| compound | system | theory | remark | result |
|---|---|---|---|---|
| Σ17 (223)[1-10] symmetric tilt grain boundary in bcc Ta | - | PBEsol + Landauer transport | the same calculation in r2SCAN missed its lab check; may depend on the cell's size | areal resistance 0.572 fΩ m²; average reflection probability R 50.3 %; Landauer conductance per unit area 0.8793 ×10¹⁵ S/m² |
| (22-45) symmetric tilt grain boundary about the [1-100] axis in hcp Ru | - | r²SCAN + Landauer transport | this method missed its lab check; may not be converged | areal resistance 0.602 fΩ m²; average reflection probability R 50.8 %; Landauer conductance per unit area 0.8444 ×10¹⁵ S/m² |
| (11-23) symmetric tilt grain boundary about the [1-100] axis in hcp Re | - | LAK + Landauer transport | the same calculation in r2SCAN missed its lab check | areal resistance 0.964 fΩ m²; average reflection probability R 54.0 %; Landauer conductance per unit area 0.5600 ×10¹⁵ S/m² |
| the fcc Cu(111) / C11b Re2Al(103) junction | listed from the bottom up, matched at 18:5 surface cells, strained by up to 1.5%, each crystal's close-packed rows turned from the last one's by 3° | PBEsol + SOC + Landauer transport | the same calculation in r2SCAN missed its lab check on sharp joins of pure metals; an idealized interface | areal resistance 1.37 fΩ m²; average probability that an electron coming from the lower Cu is reflected 65.9 %; average electron reflection probability on incidence from the upper Re2Al 38.0 %; Landauer conductance per unit area 0.3794 ×10¹⁵ S/m² |
| (311) twin plane boundary in C11b-phase WSi2 | - | LAK + Landauer transport | the same calculation in r2SCAN missed its lab check on pure metals' clean boundaries; sensitive to the cell, as the crystal has few channels | areal resistance 15.1 fΩ m²; average reflection probability R 66.4 %; Landauer conductance per unit area 0.04406 ×10¹⁵ S/m² |
| asymmetric 40.5° grain boundary (5 -14 3)/(-5 -13 6) (Σ23) in fcc Au | - | PBEsol + Landauer transport | the same calculation in r2SCAN missed its lab check; a form of nearly equal energy has another resistance; may not be converged | areal resistance 0.276 fΩ m²; average probability that an electron coming from the (5 -14 3) grain is reflected 19.9 %; average probability that an electron coming from the (-5 -13 6) grain is reflected 19.2 %; Landauer conductance per unit area 0.7081 ×10¹⁵ S/m² |
| fcc Cu(111)/MnP-type PdSi(010) interface | listed from the bottom up, matched at 24:4 surface cells, strained by up to 1.4%, each crystal's close-packed rows turned from the last one's by 5° | r²SCAN + Landauer transport | this method missed its lab check on sharp joins of pure metals; an idealized interface | areal resistance 1.02 fΩ m²; average probability that an electron coming from the lower Cu is reflected 64.0 %; average electron reflection probability on incidence from the upper PdSi 17.6 %; Landauer conductance per unit area 0.4004 ×10¹⁵ S/m² |
| asymmetric 48.2° grain boundary (5 -7 1)/(-1 -1 1) (Σ15) in CsCl-type RuAl | - | PBEsol + Landauer transport | the same calculation in r2SCAN missed its lab check on pure metals' clean boundaries; a form of nearly equal energy has another resistance | areal resistance 1.35 fΩ m²; average probability that an electron coming from the (5 -7 1) grain is reflected 64.7 %; average probability that an electron coming from the (-1 -1 1) grain is reflected 65.5 %; Landauer conductance per unit area 0.4807 ×10¹⁵ S/m² |
| (110)/(110) interface of body-centered cubic molybdenum and CsCl-type OsAl | listed from the bottom up, matched at 4:2 surface cells, strained by up to 2.6%, close-packed rows parallel | PBEsol + Landauer transport | the same calculation in r2SCAN missed its lab check on sharp joins of pure metals; an idealized interface | areal resistance 2.65 fΩ m²; average probability that an electron coming from the lower Mo is reflected 76.9 %; average electron reflection probability on incidence from the upper OsAl 77.4 %; Landauer conductance per unit area 0.2910 ×10¹⁵ S/m² |
| [001] symmetric tilt grain boundary Σ17(410) of fcc aluminum | - | r²SCAN + Landauer transport | this method missed its lab check | areal resistance 0.323 fΩ m²; average reflection probability R 31.9 %; Landauer conductance per unit area 0.9886 ×10¹⁵ S/m² |
| Σ3 asymmetric tilt grain boundary in face-centred cubic silver that joins an (55-1) plane to an (117) plane about the [1-10] tilt axis | - | r²SCAN + Landauer transport | this method missed its lab check; a lower structure may exist | areal resistance 0.105 fΩ m²; average probability that an electron coming from the (55-1) grain is reflected 10.4 %; average probability that an electron coming from the (117) grain is reflected 6.61 %; Landauer conductance per unit area 0.8088 ×10¹⁵ S/m² |
| (3 3 10)[1-10] symmetric tilt grain boundary in C11b MoSi2 | - | LAK + Landauer transport | the same calculation in r2SCAN missed its lab check on pure metals' clean boundaries; sensitive to the cell, as the crystal has few channels | areal resistance 18.2 fΩ m²; average reflection probability R 68.6 %; Landauer conductance per unit area 0.03766 ×10¹⁵ S/m² |